First-principles data

r²SCAN predicts that the (100) surface of TiSiSb [P4/nmm] (7.2 Å film) has a DOS near EF (about ±0.2 eV) of 0.641 states/eV per atom.